DFT results

[PBEsol] CsK₄CuO₂Se (space group P4/mmm, no. 123): bulk elastic modulus = 26 GPa
[r2SCAN] OsRuFe₂P₈ (space group C2/m, no. 12), -1% [001] uniaxial strain: frequency of the lowest Γ-point optical mode (negative values denote imaginary frequencies) = 131.1 cm-1
[PBEsol] Cd₄HgZnTe₆ (space group P3m1, no. 156): theoretical VBM–CBM gap = 0.26 eV
[PET-OMat-S (machine-learned potential)] InAl₃P₂Sb₂ (space group P3m1, no. 156): second-order elastic constant C44 = 25.66 GPa, polycrystalline Poisson's ratio ν (Hill average) = 0.271, empirical-model Hv = 4.593 GPa, longitudinal sound speed in the polycrystalline material = 4.989 km/s, shear sound speed (polycrystalline) = 2.798 km/s, θ_D from the mean sound velocity = 309.9 K
[HSEsol] Ta2MoLi (space group P4/mmm), on the lattice of Ta2MoZn: theoretical VBM–CBM gap = 0.00 eV
[RS-DDH] Lu₂C₃N₆ (space group R3̄c, no. 167), +1.6% [11̄00] uniaxial strain, lateral dimensions fixed: theoretical E_g (direct) = 6.433 eV
[r2SCAN] NaYO₂ (space group P6₃/mmc, no. 194), +1% [112̄0] uniaxial strain: ε(0) = 14.3
[r2SCAN+SOC] In₂Al₃P₂Sb₃ (space group R3m, no. 160): volume per atom = 27.8 Å^3/atom